DFT results

Crystal	Space group	System	Theory	Remark	Result
(010) monoclinic PdAg4Sn surface	No. 12	film thickness 8.5 Å	DFT-r2SCAN	-	vacuum work function 4.47 eV
Li3UO4	I4/mmm	(100) surface, 4.4 Å film	DFT-HSE06	-	electron affinity (EA) 1.32 eV
(0001) rhombohedral MgFe6Ge4 surface	No. 166	film thickness 6.5 Å	DFT-r2SCAN	doubtful	mean density of states in a window of roughly ±0.2 eV centred on E_F 0.712 states/eV per atom; DOS spin polarization near E_F -20.95 %
(010) monoclinic InGaSe3 surface	No. 9	film thickness 6.0 Å	DFT-HSE06	-	specific surface energy 0.27 J m⁻²
monoclinic NbWS2Te2	No. 8	2D slab, 2-layer slab	DFT (LDA)	doubtful	vacuum work function 5.18 eV
monoclinic Cu2SiTe3	No. 8	neutral copper on the silicon site, supercell of 30 atoms	DFT-r2SCAN	-	average outward displacement of the defect's nearest neighbors -0.018 angstrom; maximum host-atom displacement 0.078 angstrom
(11-20) rhombohedral MgHgI2 surface	No. 166	film thickness 10.2 Å	optPBE-vdW	-	electron affinity (EA) 3.34 eV
Y4PdNi	C2/c	(001) surface, 7.7 Å film	DFT-PBEsol	-	specific surface energy 1.13 J m⁻²
(001) orthorhombic UPO4Cl surface	No. 63	film thickness 7.0 Å	DFT-r2SCAN	-	electron affinity (EA) 4.53 eV
Ti5Co4Cu	P4/mmm	(110) surface, 8.3 Å film	DFT-r2SCAN	doubtful	mean density of states in a window of roughly ±0.2 eV centred on E_F 0.648 states/eV per atom; DOS spin polarization near E_F 17.93 %; largest local spin magnetic moment μ_spin 1.442 μB
Ti3Sb	I4/mcm	(101) surface, 4.6 Å film	MS-PBEl	doubtful: it includes the strain energy of another functional's geometry	specific surface energy 1.45 J m⁻²
tetragonal Zr4Ag	No. 139	neutral carbon at an interstitial site, supercell of 25 atoms	DFT-r2SCAN	-	maximum host-atom displacement 0.083 angstrom
Ti4MoWCr6	I4/mmm	-	vdW-DF-cx	doubtful: it includes the strain energy of another functional's geometry	heat of formation 0.03 eV atom⁻¹
MgSn2	C2/m	(110) surface, 6.1 Å film	DFT-PBEsol	-	mean NN distance 2.930 angstrom; separation of the film's two opposite outermost atomic planes 4.586 angstrom; closest atom–atom distance 2.902 angstrom
Mg2CdZn4O7	Cm	neutral F interstitial, 28-atom cell	DFT-r2SCAN	-	maximum host-atom displacement 0.254 angstrom
tetragonal Ta2Mn	No. 139	-	DFT-r2SCAN	-	mean density of states in a window of roughly ±0.2 eV centred on E_F 0.344 states/eV per atom; Fermi-surface average of v_F 6.523 10⁵ m/s